DFT results

KCrF3 (C2/m, #12) by r2SCAN+U => net spin moment 0.00 μB per atom